β-Sn, under an applied pressure of 3 GPa by r2SCAN meta-GGA -> average DOS within approximately ±0.2 eV of the Fermi level 0.419 states/eV per atom, mean carrier speed at the Fermi energy 13.79 10⁵ m/s, intraband plasma frequency ωp (isotropic average) 9.307 eV, in-plane Drude plasma frequency 9.507 eV, Drude ħω_p (c-axis component) 8.895 eV, bulk resistivity × MFP, directional mean 8.443 10⁻¹⁶ Ω m²
Ru2CuAl [Fm-3m] by r²SCAN+SOC -> average DOS within approximately ±0.2 eV of the Fermi level 1.143 states/eV per atom, mean carrier speed at the Fermi energy 3.612 10⁵ m/s
VMoN [I41md] by DFT (PBEsol) -> average DOS within approximately ±0.2 eV of the Fermi level 0.475 states/eV per atom, intraband plasma frequency ωp (isotropic average) 3.541 eV, in-plane Drude plasma frequency 3.465 eV, Drude ħω_p (c-axis component) 3.689 eV, bulk resistivity × MFP, directional mean 14.57 10⁻¹⁶ Ω m², ρλ figure of merit for basal-plane transport 15.66 10⁻¹⁶ Ω m²
SrTl [Pm-3m] by vdW-DF -> average DOS within approximately ±0.2 eV of the Fermi level 0.607 states/eV per atom, mean carrier speed at the Fermi energy 7.789 10⁵ m/s